Relaxed structures from a DFT study of CH3CNCH2 adsorbed on Al/Cu-terminated θ-CuAl2(101)

They can include metastable forms and reference structures, such as a clean host or a free molecule. Learned potentials proposed many of the starting structures, and made any amorphous part.

A slab (Al48C3Cu24H5N), relaxed in rev-vdW-DF2 with the first 30 atoms held:
81
Lattice="12.0884 0 0 -3.0221 11.6434 0 0 0 22.5" pbc="T T F"
Al 3.979 2.763 6
Al 10.023 2.763 6
Al 0.957 6.644 6
Al 7.001 6.644 6
Al -2.065 10.525 6
Al 3.979 10.525 6
Cu 0 1.254 6.348
Cu 6.044 1.254 6.348
Cu 3.022 5.135 6.348
Cu 9.066 5.135 6.348
Cu 0 9.016 6.348
Cu 6.044 9.016 6.348
Al 0.957 3.626 6.696
Al 7.001 3.626 6.696
Al 3.979 7.507 6.696
Al 10.023 7.507 6.696
Al 0.957 11.388 6.696
Al 7.001 11.388 6.696
Al 2.065 1.235 7.896
Al 8.11 1.235 7.896
Al -0.957 5.116 7.896
Al 5.088 5.116 7.896
Al 2.065 8.997 7.896
Al 8.11 8.997 7.896
Cu 3.022 3.607 8.244
Cu 9.066 3.607 8.244
Cu 0 7.488 8.244
Cu 6.044 7.488 8.244
Cu 3.022 11.369 8.244
Cu 9.066 11.369 8.244
Al 5.094 2.085 8.619
Al 11.086 2.078 8.594
Al 2.033 5.954 8.61
Al 8.091 5.969 8.581
Al -0.982 9.845 8.583
Al 5.07 9.842 8.583
Al 3.978 7.469 9.736
Al 10.037 7.465 9.733
Al 0.965 11.311 9.75
Al 7.006 11.326 9.739
Al 0.947 3.552 9.751
Al 7.046 3.593 9.769
Cu 2.996 2.028 10.13
Cu -0.043 5.918 10.15
Cu 6.022 5.945 10.136
Cu 3.004 9.788 10.143
Cu 9.039 9.795 10.14
Cu 9.038 2.059 10.192
Al 3.838 4.457 10.445
Al 7.043 0.433 10.489
Al 0.95 0.482 10.501
Al 9.945 4.411 10.548
Al 6.995 8.226 10.543
Al 0.968 8.256 10.503
Al 5.008 1.875 11.632
Al 11.084 1.99 11.643
Al -1 9.748 11.639
Al 1.997 5.937 11.728
Al 8.028 5.926 11.729
Al 5.026 9.72 11.685
Cu 5.776 4.179 11.838
Cu 3.005 0.407 12.028
Cu 9.085 0.38 12.009
Cu 0.009 4.306 12.025
Cu 9.097 8.202 12.029
Cu 3.029 8.192 12.052
Al 1.649 2.507 12.329
Al 7.678 2.45 12.341
Al -1.346 6.433 12.313
Al 4.876 6.638 12.323
Al 1.659 10.289 12.342
Al 7.71 10.268 12.333
N 7.149 5.046 13.278
C 5.882 5.395 13.618
C 7.872 3.908 13.846
H 8.946 4.142 13.919
H 7.489 3.589 14.824
H 5.265 3.771 14.939
C 5.271 4.872 14.891
H 4.232 5.214 14.989
H 5.838 5.242 15.764

A slab (Al48C3Cu24H5N), relaxed in rev-vdW-DF2 with the first 30 atoms held:
81
Lattice="12.0884 0 0 -3.0221 11.6434 0 0 0 22.5" pbc="T T F"
Al 3.979 2.763 6
Al 10.023 2.763 6
Al 0.957 6.644 6
Al 7.001 6.644 6
Al -2.065 10.525 6
Al 3.979 10.525 6
Cu 0 1.254 6.348
Cu 6.044 1.254 6.348
Cu 3.022 5.135 6.348
Cu 9.066 5.135 6.348
Cu 0 9.016 6.348
Cu 6.044 9.016 6.348
Al 0.957 3.626 6.696
Al 7.001 3.626 6.696
Al 3.979 7.507 6.696
Al 10.023 7.507 6.696
Al 0.957 11.388 6.696
Al 7.001 11.388 6.696
Al 2.065 1.235 7.896
Al 8.11 1.235 7.896
Al -0.957 5.116 7.896
Al 5.088 5.116 7.896
Al 2.065 8.997 7.896
Al 8.11 8.997 7.896
Cu 3.022 3.607 8.244
Cu 9.066 3.607 8.244
Cu 0 7.488 8.244
Cu 6.044 7.488 8.244
Cu 3.022 11.369 8.244
Cu 9.066 11.369 8.244
Al 5.067 2.077 8.585
Al 11.126 2.095 8.589
Al 2.042 5.964 8.59
Al 8.1 5.964 8.581
Al -0.985 9.838 8.591
Al 5.081 9.845 8.626
Al 7.004 3.565 9.745
Al 0.958 11.329 9.74
Al 7.033 11.35 9.743
Al 0.972 3.572 9.757
Al 3.978 7.442 9.761
Al 10.017 7.454 9.805
Cu 3.004 2.048 10.135
Cu 9.053 2.042 10.13
Cu -0.018 5.935 10.147
Cu 6.015 5.917 10.133
Cu 2.983 9.798 10.151
Cu 9.088 9.801 10.192
Al 0.978 0.45 10.544
Al 7.011 0.499 10.491
Al 10.065 4.346 10.474
Al 3.968 4.383 10.502
Al 7 8.255 10.483
Al 0.817 8.312 10.611
Al 5.067 2.015 11.631
Al 8.057 5.79 11.593
Al 2.01 5.895 11.63
Al 11.077 1.978 11.668
Al 5.045 9.782 11.687
Cu 9.057 0.449 12.017
Cu 3.103 0.484 12.019
Cu 0.032 4.284 12.027
Cu 6.043 4.309 12.027
Cu 3.029 8.198 12.028
Al -1.085 9.866 11.96
Cu 8.966 8.062 12.073
Al 1.666 2.506 12.345
Al 7.724 2.553 12.334
Al 4.665 6.395 12.345
Al 1.688 10.327 12.325
Al 7.775 10.42 12.286
Al -1.391 6.316 12.357
C 8.813 9.402 13.658
N -1.928 9.799 13.763
H 7.106 8.648 14.741
H -0.196 10.165 14.818
C 8.139 8.971 14.935
C -1.241 9.86 14.873
H 8.675 8.124 15.405
H 8.101 9.789 15.68
H -1.686 9.621 15.84

A slab (Al48C3Cu24H5N), relaxed in rev-vdW-DF2 with the first 30 atoms held:
81
Lattice="12.0884 0 0 -3.0221 11.6434 0 0 0 22.5" pbc="T T F"
Al 3.979 2.763 6
Al 10.023 2.763 6
Al 0.957 6.644 6
Al 7.001 6.644 6
Al -2.065 10.525 6
Al 3.979 10.525 6
Cu 0 1.254 6.348
Cu 6.044 1.254 6.348
Cu 3.022 5.135 6.348
Cu 9.066 5.135 6.348
Cu 0 9.016 6.348
Cu 6.044 9.016 6.348
Al 0.957 3.626 6.696
Al 7.001 3.626 6.696
Al 3.979 7.507 6.696
Al 10.023 7.507 6.696
Al 0.957 11.388 6.696
Al 7.001 11.388 6.696
Al 2.065 1.235 7.896
Al 8.11 1.235 7.896
Al -0.957 5.116 7.896
Al 5.088 5.116 7.896
Al 2.065 8.997 7.896
Al 8.11 8.997 7.896
Cu 3.022 3.607 8.244
Cu 9.066 3.607 8.244
Cu 0 7.488 8.244
Cu 6.044 7.488 8.244
Cu 3.022 11.369 8.244
Cu 9.066 11.369 8.244
Al 5.067 2.079 8.59
Al 11.113 2.084 8.586
Al 2.038 5.958 8.613
Al 8.081 5.966 8.586
Al -0.988 9.843 8.58
Al 5.074 9.833 8.595
Al 7.039 3.583 9.694
Al 10.033 7.457 9.732
Al 0.952 11.316 9.746
Al 0.951 3.564 9.757
Al 3.971 7.463 9.753
Al 7.011 11.319 9.752
Cu 2.971 2.026 10.118
Cu 9.07 2.034 10.133
Cu 3.005 9.806 10.135
Cu 9.041 9.794 10.138
Cu -0.035 5.92 10.152
Cu 6.005 5.933 10.184
Al 0.925 0.491 10.509
Al 7.036 0.467 10.521
Al 3.879 4.431 10.499
Al 7.007 8.224 10.531
Al 0.968 8.265 10.502
Al 9.963 4.396 10.555
Al 4.98 1.863 11.583
Al -1.005 9.753 11.649
Al 11.079 2.003 11.685
Al 2.039 5.948 11.715
Al 8.063 5.906 11.731
Al 5.026 9.756 11.675
Cu 5.888 4.106 11.827
Cu 2.983 0.409 12.028
Cu 9.096 0.402 12.03
Cu 0.023 4.319 12.03
Cu 3.008 8.228 12.046
Cu 9.1 8.199 12.025
Al 1.664 2.526 12.328
Al 7.901 2.575 12.262
Al -1.312 6.458 12.322
Al 1.661 10.32 12.343
Al 7.732 10.287 12.339
Al 5.005 6.89 12.371
N 7.092 5.227 13.31
C 7.057 3.896 13.58
C 6.213 6.224 13.932
H 6.812 7.087 14.263
C 6.395 3.389 14.838
H 5.644 5.829 14.784
H 6.413 2.291 14.867
H 5.345 3.706 14.94
H 6.947 3.763 15.719
